First-principles data

According to r2SCAN+rVV10, SrMgSnCl6 (space group P42nm) has a magnitude of C_Q(Mg) of 1.41 MHz, a highest-frequency Mg NQR line of 0.397 MHz, a V_zz at the Sn nucleus of -1.71 ×10²¹ V/m² and a (V_xx − V_yy)/V_zz at the Sn site of 0.66.
At the r2SCAN level, Rb2KWO3F3 (space group Fmm2) shows a magnitude of C_Q(K) of 1.79 MHz, a highest-frequency K NQR line of 0.988 MHz, a V_zz at the W nucleus of -77.9 ×10²¹ V/m² and a (V_xx − V_yy)/V_zz at the W site of 0.53.
According to r2SCAN, ZnIn8Bi2 (space group Immm) has a magnitude of C_Q(Bi) of 165 MHz and a highest-frequency Bi NQR line of 25.2 MHz.
According to r2SCAN, MnRh6Pd (space group P4/mmm) has a magnitude of C_Q(Pd) of 32.7 MHz and a highest-frequency Pd NQR line of 9.82 MHz.
According to r2SCAN, Hf2Fe5B4 (space group Fmmm) has a magnitude of C_Q(B) of 1.24 MHz and a highest-frequency B NQR line of 0.675 MHz.
At the r2SCAN level, Y6NiGe2 (space group P-62m) shows a magnitude of C_Q(Ge) of 9.97 MHz and a highest-frequency Ge NQR line of 1.66 MHz.
According to r2SCAN, BaRh2Zn (space group R3m) has a magnitude of C_Q(Zn) of 32.4 MHz and a highest-frequency Zn NQR line of 9.72 MHz.
According to r2SCAN, Sr2Au6ZnSi (space group R-3m) has a magnitude of C_Q(Zn) of 17.4 MHz, a highest-frequency Zn NQR line of 5.21 MHz, a V_zz at the Si nucleus of 2.18 ×10²¹ V/m² and a (V_xx − V_yy)/V_zz at the Si site of 0.01.
At the r2SCAN+rVV10 level, RbThSe2Cl (space group P21/m) shows a magnitude of C_Q(Th) of 833 MHz, a highest-frequency Th NQR line of 243 MHz, a V_zz at the Cl nucleus of 3.14 ×10²¹ V/m², a (V_xx − V_yy)/V_zz at the Cl site of 0.03, a magnitude of C_Q(Cl) of 6.20 MHz and a highest-frequency Cl NQR line of 3.10 MHz.
At the r2SCAN level, Sc5Co2IrIn2 (space group P4/mbm) shows a magnitude of C_Q(In) of 126 MHz and a highest-frequency In NQR line of 20.7 MHz.
At the r2SCAN level, K3Cu3As2 (space group R-3m) shows a magnitude of C_Q(As) of 4.24 MHz and a highest-frequency As NQR line of 2.12 MHz.
According to r2SCAN+U+rVV10, SrAgMnCl6 (space group P-31c) has a magnitude of C_Q(Cl) of 27.4 MHz and a highest-frequency Cl NQR line of 14.3 MHz.
At the r2SCAN+rVV10 level, La6GeSb2Te3 (space group C2/m) shows a magnitude of C_Q(Sb) of 23.3 MHz and a highest-frequency Sb NQR line of 6.95 MHz.
According to r2SCAN, Li2CoCrS4 (space group C2/m) has a magnitude of C_Q(Co) of 12.3 MHz, a highest-frequency Co NQR line of 2.61 MHz, a V_zz at the Cr nucleus of -0.97 ×10²¹ V/m², a (V_xx − V_yy)/V_zz at the Cr site of 0.41, a magnitude of C_Q(Cr) of 3.53 MHz and a highest-frequency Cr NQR line of 1.81 MHz.
At the r2SCAN level, Ag2SeO4 (space group Fddd) shows a magnitude of C_Q(O) of 10.5 MHz and a highest-frequency O NQR line of 3.13 MHz.
According to r2SCAN, ordered Hf2BiSb0.5P0.5 (space group P-3m1) has a magnitude of C_Q(Sb) of 34.9 MHz, a highest-frequency Sb NQR line of 10.5 MHz, a V_zz at the P nucleus of -0.19 ×10²¹ V/m² and a (V_xx − V_yy)/V_zz at the P site of 0.00.
According to r2SCAN+rVV10, K4EuGe2Se6 (space group C2) has a magnitude of C_Q(Ge) of 26.3 MHz and a highest-frequency Ge NQR line of 4.37 MHz.
At the r2SCAN+U level, MnIn2OsO8 (space group Cmmm) shows a magnitude of C_Q(In) of 127 MHz and a highest-frequency In NQR line of 20.5 MHz.
At the r2SCAN+U level, CoGa2F9 (space group C2/m) shows a magnitude of C_Q(Ga) of 9.06 MHz and a highest-frequency Ga NQR line of 4.53 MHz.
At the r2SCAN level, Zr2MnNi3 (space group P63/mmc) shows a magnitude of C_Q(Mn) of 25.9 MHz, a highest-frequency Mn NQR line of 7.76 MHz, a V_zz at the Ni nucleus of 1.26 ×10²¹ V/m², a (V_xx − V_yy)/V_zz at the Ni site of 0.83, a magnitude of C_Q(Ni) of 4.92 MHz and a highest-frequency Ni NQR line of 2.73 MHz.
According to r2SCAN, BaNd2ZnS5 (space group I4/mcm) has a magnitude of C_Q(Zn) of 8.78 MHz and a highest-frequency Zn NQR line of 2.63 MHz.
At the r2SCAN level, Na2ZrSi4O11·2H2O (space group P21/c) shows a magnitude of C_Q(Zr) of 25.1 MHz and a highest-frequency Zr NQR line of 7.08 MHz.
According to r2SCAN, SrTa2O6 (space group Pnma) has a magnitude of C_Q(Ta) of 828 MHz and a highest-frequency Ta NQR line of 172 MHz.
According to r2SCAN+U, Cs2NiF5 (space group P4/mmm) has a magnitude of C_Q(Ni) of 34.7 MHz and a highest-frequency Ni NQR line of 17.3 MHz.
According to r2SCAN, alpha-BiTaO4 has a magnitude of C_Q(Ta) of 426 MHz and a highest-frequency Ta NQR line of 85.2 MHz.
According to r2SCAN+rVV10, RbLaSe4 (space group P4/nbm) has a magnitude of C_Q(La) of 8.61 MHz, a highest-frequency La NQR line of 1.85 MHz, a V_zz at the Se nucleus of 55.6 ×10²¹ V/m² and a (V_xx − V_yy)/V_zz at the Se site of 0.06.
According to r2SCAN+rVV10, ordered Cs0.5Rb0.125K0.375Br (space group R-3m) has a magnitude of C_Q(K) of 0.716 MHz and a highest-frequency K NQR line of 0.366 MHz.
At the r2SCAN level, Rb2LiIrH6 (space group P-3m1) shows a magnitude of C_Q(Li) of 0.306 MHz, a highest-frequency Li NQR line of 0.153 MHz, a V_zz at the H nucleus of 1.14 ×10²¹ V/m², a (V_xx − V_yy)/V_zz at the H site of 0.11, a magnitude of C_Q(H) of 0.079 MHz and a highest-frequency H NQR line of 0.062 MHz.
At the r2SCAN+rVV10 level, C12H28N6NiS2 (space group P-1) shows a magnitude of C_Q(S) of 35.8 MHz and a highest-frequency S NQR line of 17.9 MHz.
At the r2SCAN+rVV10 level, Cu2HgI2Cl2 (space group P2) shows a magnitude of C_Q(Cl) of 16.2 MHz and a highest-frequency Cl NQR line of 8.23 MHz.
At the r2SCAN level, Sr2(O2)F2 (space group C2/m) shows a magnitude of C_Q(O) of 18.7 MHz, a highest-frequency O NQR line of 5.60 MHz, a V_zz at the F nucleus of -0.96 ×10²¹ V/m² and a (V_xx − V_yy)/V_zz at the F site of 0.85.
At the r2SCAN+U+rVV10 level, CsYMnCl6 (space group P312) shows a magnitude of C_Q(Cl) of 8.82 MHz and a highest-frequency Cl NQR line of 4.67 MHz.